## AlN, manganese atom occupying an aluminum lattice site (MnAl), charge 0, spin 2, about C3v symmetry, nucleus: N with 1 Mn at 1.91 Å and 3 Al at 1.91 Å, 1.91 Å from the atom with the most spin
r²SCAN on HSE06 geometries results
remark: in a test radical the isotropic part was over 25% off the all-electron value
¹⁴N isotropic hyperfine coupling constant: -2.29 MHz
¹⁴N anisotropic hyperfine constant b (A∥ = a + 2b): -1.63 MHz